DFT results

* gaseous Ru(CO)3(OH2), name: aquatricarbonylruthenium: ωB97X-D3(BJ) E_ZPE 1.373 eV
* polar orthorhombic (Pca21) HfO2 with Ba on 6.25% of the cation sites and compensating vacancies on 3.12% of the O sites, stress-free, one quasi-random Hf30Ba2O62 cell, single domain, axis 1 the long one and 3 along the polarization as counted from fluorite: DFT (r2SCAN) (remark: not checked against measurements) e33 -1.36 C m⁻², e31 -1.89 C m⁻², e32 -1.84 C m⁻², e15 -0.45 C m⁻², e24 0.41 C m⁻²
* amorphous gallium-zinc oxide (1:5 Ga:Zn), Zn atom (neighbours O at 1.91, 1.96 and 1.99 Å; nearest metal Zn at 2.83 Å; 1.89 Å from the defect) at an O vacancy (charge +1; the missing O was bonded to 1 Ga and 2 Zn; nearest metals Ga at 1.7 Å, Zn at 1.9 Å, Zn at 2.3 Å, Zn at 3.3 Å and Zn at 3.6 Å): LAK on r2SCAN geometries (remark: not checked against measurements; a learned potential made the glass; the structure isn't a minimum in HSE06; the isotropic part lacks core polarization; this form is never the stable one in HSE06) isotropic HFCC of ⁶⁷Zn 45.0 MHz, smallest-magnitude ⁶⁷Zn A-tensor principal component 37.5 MHz, principal value of A(⁶⁷Zn) with the second-largest magnitude 40.7 MHz, zinc-67 principal hyperfine parameter A of largest magnitude 56.9 MHz
* the reaction WO(C2H4)F3* → WOF3* + C2H4* on W(110): RPBE//rev-vdW-DF2 (remark: this method puts whole depositions too far uphill) ΔE_rxn (species adsorbed separately) -0.93 eV
* antipolar orthorhombic (Pbca) HfO₂ doped with 3.12 cat.% Mg, charge-compensated by oxygen vacancies on 1.56% of the O sites, in-plane cell vectors of the polar phase's (001) plane scaled by 0% biaxial strain, own orientation of lowest energy, one special quasi-random Hf₃₁MgO₆₃ cell: r2SCAN+rVV10 (remark: not checked against measurements) total energy difference with respect to the Pca2_1 ferroelectric film -14.9 meV per formula unit
* rhombohedral indium gallium zinc oxide (space group R3m), substitutional tungsten on the indium site (WIn), ordered cell, q = +3, no phonon-electron scattering, isotropic average: r2SCAN + T-matrix and Boltzmann transport (remark: this method missed its lab check on dopants that give free carriers; the defect's scattering is probably a little low; the change in the bonds probably reaches beyond the atoms calculated; the real, disordered material conducts heat much less well) κ_ph (T = 300 K, n_def = 1 × 10¹⁷ cm⁻³) 24.7 W/m-K, lattice component of the thermal conductivity at 300 K with 1 × 10¹⁸ defects per cm³ 24.5 W/m-K, κ_ph (T = 300 K, n_def = 1 × 10¹⁹ cm⁻³) 22.7 W/m-K, κ_L at 300 K with 1 × 10²⁰ defects/cm³ 16.3 W/m-K, κ_ph (T = 300 K, n_def = 1 × 10²¹ cm⁻³) 7.78 W/m-K
* isolated neutral Co–Sb atom pair, lowest state found, a positive value means Sb is the positive end of the dipole: scalar-relativistic r2SCAN dipole at 2.2 Å internuclear separation -2.80 D
* gas-phase reaction Mo(vinyl)F5 → MoF5 + vinyl: PBE0-D3(BJ) (remark: not checked against measurements) bond-breaking enthalpy at 298 K 134.9 kJ/mol, molar reaction entropy Δ_rS_m at 298 K and 1 bar 197 J/(mol K)
* isolated neutral Li–F atom pair, lowest-energy state found, separate α and β spatial orbitals: scalar-relativistic r2SCAN ⟨S²⟩ at 0.6 Å 0.00, ⟨S²⟩ at 0.7 Å 0.00, ⟨S²⟩ at 0.8 Å 0.00, ⟨S²⟩ at 0.9 Å 0.00, ⟨S²⟩ at 1 Å 0.00, ⟨S²⟩ at 1.1 Å 0.00
* orthorhombic disilicon dinitride oxide (space group Cmc2₁), substitutional phosphorus on the silicon site (PSi), charge -2, spin 1/2, about C1 symmetry, nucleus: Si with 3 N at 1.63 to 1.78 Å and 1 O at 1.66 Å, 3.94 Å from the atom with the most spin: DD-PBE0 on HSE06 geometries (remark: this charge is never the stable one) spin-up minus spin-down electron count in the atom's Voronoi cell 0.010 electrons
* a-In–Ga–Zn–O with cation ratio In:Ga:Zn = 1:3:2, O atom (bonded to 2 Ga and 1 Zn; 3.66 Å from the defect) at an O vacancy (charge +2; the missing O was bonded to 1 Ga and 2 Zn; nearest metals Zn at 2.4 Å, Zn at 2.6 Å, Ga at 2.8 Å, Ga at 3.4 Å and Ga at 3.4 Å): DFT (r2SCAN) (remark: not checked against measurements; a learned potential made the glass; without the cell's charged background, about 0.2 eV higher per unit of positive charge; with the core hole its sign may differ) O 1s binding energy shift in the initial-state approximation, relative to the O mean in the pristine film 0.54 eV, initial-state O 1s core-level shift (CLS) from the same atom's binding energy in the pristine structure -0.09 eV
* H-saturated Si(100)-2×1 (two H per dimer, one on each Si), band of the wag of CH2 bonded to C and Si (mixed with the rock of CH3 bonded to C; one mode per cell) at the reacting site after the step Si-H* + Si(nPr)Cl3 → Si-Si(nPr)Cl2* + HCl, 1.2 nm² surface cell: rev-vdW-DF2 (remark: not checked against measurements; the product may have lower forms) infrared intensity I_⊥ (per cell, field perpendicular to the surface plane) 0.8 km/mol